Simulation summary

interstitial H in amorphous In-Ga oxide (In:Ga = 1:5) by HSE06 (remark: a learned potential made the glass; not checked against measurements; leaves out levels buried in the valence band; some of its traps are shallow in r2SCAN, and may ionise in a larger cell) => standard deviation over sites of the filled Kohn-Sham defect level (charge -1, as a hydroxyl beside two trapped electrons) 0.35 eV